First-principles data

r²SCAN+rVV10 gives a Cd substitutional on Al (Cd(Al)) in Al2Se4Sr in Cccm (1 out of 16) a calculated largest energy gap near the Fermi level of 3.502 eV and a calculated gap between the highest occupied and lowest unoccupied levels of 0.000 eV.
r2SCAN meta-GGA predicts that the (001) surface plane of GeTe2 in C2/c (11.5 Å thick) has a surface energy γ of 0.40 J/m².
GGA-PBEsol gives BiIn2Te in Cmcm an E_f of -0.08 eV atom⁻¹.
vdW-DF3-opt2 gives an As substitutional on Si (As(Si)) (site 6 of 8) in Co2Mo2Ni3Si8 in R3m (1 out of 24) a DOS within ~0.4 eV of EF of 0.461 states/eV per atom.
r²SCAN+D3(BJ) gives a 2D form of CoMnS2 in P-4m2 (3 ML) an average nearest-neighbor distance ⟨dNN⟩ of 2.161 Å, a z_max − z_min of the atomic positions of 12.53 Å and an average spacing between adjacent layers of 5.039 Å.
GGA-PBEsol predicts that Cd3MgSe2Te2 in Cmm2 has a longitudinal acoustic velocity (polycrystalline average) of 3.471 km/s, a transverse sound velocity vt of the polycrystalline aggregate of 1.631 km/s and a θD from elastic constants of 174.5 K.
r²SCAN+SOC gives a Sn substitutional on In (Sn(In)) in In2N6Sc3Y in P-3m1 (1 out of 8) (remark: doubtful: it includes the strain energy of another functional's geometry) a substitution energy E_sub of 0.85 eV.
HISS gives a Br substitutional on S (Br(S)) (next to 3 Ti) in MoS2Se2Ti in P3m1 (1 out of 8) a DOS within ~0.4 eV of EF of 0.191 states/eV per atom.
GGA-PBEsol gives AgAlTe2 in Pmn2_1 an E_f of -0.22 eV atom⁻¹.
vdW-DF2 gives a neutral H interstitial (H(i)) in S3SeSnSr2 in Ama2 (28-atom supercell) a total spin magnetic moment of the cell of 1 μ_B and a largest local spin magnetic moment μ_spin of 0.202 μ_B.
r²SCAN-L gives TiHf2PtSe8 in P2/m (remark: doubtful: the gap is so narrow that the bands may be crossed or inverted) a calculated VBM–CBM gap of 0.11 eV.
GGA-PBEsol gives the (10-11) surface of Ca4Se3 in R-3m (10.6 Å film) a calculated VBM–CBM gap of 0.00 eV.
DFT-LDA predicts that the (100) surface plane of Ag4Pt7 in C2/m (8.9 Å thick) (remark: doubtful: it includes the strain energy of another functional's geometry) has a surface energy γ of 1.79 J/m².
HSE06 hybrid DFT gives Br4Cl2H2KRb7 in Cm an E_f of -1.51 eV atom⁻¹.
GGA-PBEsol predicts that Sr2Au4Al3Ge in P-4m2 has a DOS within ~0.4 eV of EF of 0.416 states/eV per atom.
r2SCAN meta-GGA predicts that a Cu substitutional on Mg (Cu(Mg)) in InMgNi2 in P4/mmm (1 out of 8) has a DOS within ~0.4 eV of EF of 0.526 states/eV per atom.
HSE06 hybrid DFT gives the (110) surface plane of NiRu4Y5 in P4/mmm (7.1 Å thick) a calculated VBM–CBM gap of 0.00 eV.
AM05 gives AlCo12GaTa2 in I4/mmm a calculated VBM–CBM gap of 0.00 eV.
HISS+SOC predicts that the (11-20) surface plane of CoRuSi2Ta2 in R-3m (3.9 Å thick) (remark: doubtful: it includes the strain energy of another functional's geometry) has a surface energy γ of 2.12 J/m².
HSE06 hybrid DFT predicts that the (001) surface plane of Al4BaPt4 in I4/m (9.2 Å thick) has a work function Φ of 4.31 eV.
r²SCAN+D3(BJ)-ATM predicts that the (010) surface plane of GePtYb in Pnma (8.7 Å thick) (remark: doubtful) has a DOS within ~0.2 eV of EF of 2.651 states/eV per atom.
r2SCAN meta-GGA predicts that a Tl substitutional on Hg (Tl(Hg)) (site 1 of 3) in CdHg6SeTe6 in Imm2 (1 out of 12) has a substitution energy E_sub of 0.42 eV.
HISS gives PS3Zn in P-1 a calculated VBM–CBM gap of 4.48 eV. In the lab, PS3Zn (C2/m) shows an optical gap of 3.4 eV.
BEEF-vdW predicts that 4Ha-Se2Ta has a DOS within ~0.4 eV of EF of 0.661 states/eV per atom.